DFT results

Q: What does EAM (force field) give for Ti2FePd9 in P4/mmm (+4.5% shear strain between [001] and [100])?
A: The total energy per atom referenced to zero strain is 5.947 meV atom⁻¹ and the shear component of the stress tensor is 2.820 GPa.

Q: What does DFT-PBEsol give for cubic Sc$_4$C$_3$ in I$\bar{4}$3d, cubic (+1.5% biaxial strain in the (001) plane, other dimensions held)?
A: The total energy per atom referenced to zero strain is 4.952 meV atom⁻¹ and the mean in-plane stress (negative in compression) is 4.055 GPa.

Task: estimate the MACE-MPA-0 (machine-learned potential) result for L12 Fe$_3$Pt in Pm$\bar{3}$m, cubic (+4.5% uniaxial strain along [110]).
Answer: total energy per atom referenced to zero strain 4.602 meV atom⁻¹ and uniaxial stress (tension positive) 1.919 GPa

Task: estimate the DFT-PBEsol result for monoclinic HgMg$_2$Zn$_2$SeTe$_4$ in Cm, monoclinic (+2% biaxial strain in the (010) plane, other dimensions held).
Answer: total energy per atom referenced to zero strain 7.118 meV atom⁻¹ and mean in-plane stress (negative in compression) 1.881 GPa

Q: What does CHGNet 0.3.0 (machine-learned potential) give for tetragonal CsSn$_2$Br$_5$ in I4/mcm, tetragonal (+3% uniaxial strain along [110])?
A: The total energy per atom referenced to zero strain is 0.669 meV atom⁻¹ and the uniaxial stress (tension positive) is 0.194 GPa.

Q: What does PET-OMAD-S (machine-learned potential) give for TaMoRu2Ni2Si6 in Cm (+1% [001] uniaxial strain)?
A: The total energy per atom referenced to zero strain is 0.504 meV atom⁻¹ and the uniaxial stress (tension positive) is 1.064 GPa.

Task: estimate the MACE-MPA-0 (machine-learned potential) result for hexagonal lanthanum trifluoride in P6$_3$/mmc, hexagonal (-1% uniaxial strain along [0001]).
Answer: total energy per atom referenced to zero strain 0.972 meV atom⁻¹ and uniaxial stress (tension positive) -2.246 GPa

Q: What does MACE-MPA-0 (machine-learned potential) give for monoclinic Hf$_2$ZrO in Cc, monoclinic (+0.5% biaxial strain in the (001) plane)?
A: The total energy per atom referenced to zero strain is 0.742 meV atom⁻¹ and the mean in-plane stress (negative in compression) is 1.356 GPa.

Q: What does r2SCAN+D3(BJ)-ATM give for monoclinic niobium diphosphide in C2/m, monoclinic (+1% biaxial strain in the (001) plane)?
A: The total energy per atom referenced to zero strain is 3.104 meV atom⁻¹ and the mean in-plane stress (negative in compression) is 3.014 GPa.

Task: estimate the GFN1-xTB (tight binding) result for Ga8P7Sb in I-42m (+1.6% biaxial strain in the (001) plane, other dimensions held).
Answer: total energy per atom referenced to zero strain 5.343 meV atom⁻¹ and mean in-plane stress (negative in compression) 2.228 GPa

Task: estimate the SG4 result for cubic barium silicide in P4$_3$32, cubic (+2.4% biaxial strain in the (001) plane).
Answer: total energy per atom referenced to zero strain 7.986 meV atom⁻¹ and mean in-plane stress (negative in compression) 2.189 GPa

Q: What does DFT-r2SCAN give for monoclinic Sr$_2$YBiO$_2$Te$_3$ in Cm, monoclinic (+2.4% biaxial strain in the (001) plane, other dimensions held)?
A: The total energy per atom referenced to zero strain is 7.420 meV atom⁻¹ and the mean in-plane stress (negative in compression) is 1.730 GPa.

Task: estimate the CHGNet 0.3.0 (machine-learned potential) result for tetragonal V$_3$As$_2$ in P4/m, tetragonal (-1.5% biaxial strain in the (110) plane).
Answer: total energy per atom referenced to zero strain 1.796 meV atom⁻¹ and mean in-plane stress (negative in compression) -1.277 GPa

Q: What does DFT-r2SCAN give for rhombohedral Pd$_6$Se in R$\bar{3}$m, rhombohedral (-2% uniaxial strain along [1-100])?
A: The total energy per atom referenced to zero strain is 0.465 meV atom⁻¹ and the uniaxial stress (tension positive) is -0.695 GPa.

Q: What does PET-OMat-S (machine-learned potential) give for orthorhombic TaMoAsP in Imm2, orthorhombic (+1.5% uniaxial strain along [100], other dimensions held)?
A: The total energy per atom referenced to zero strain is 3.181 meV atom⁻¹ and the uniaxial stress (tension positive) is 4.062 GPa.

Task: estimate the rigid-ion Morse (force field) result for Ni2SiO4 in Fd-3m (+3% biaxial strain in the (001) plane, other dimensions held).
Answer: total energy per atom referenced to zero strain 21.89 meV atom⁻¹ and mean in-plane stress (negative in compression) 11.23 GPa